Calculated properties

At the rVV10 level, the Be-Pd compound Be₂Pd₃ (Fmmm) shows a calculated E_gap of 0.00 eV.
According to PET-OMAD-S (machine-learned potential), CGaN₂ (P6₃/mmc) has a C44 of 52.65 GPa.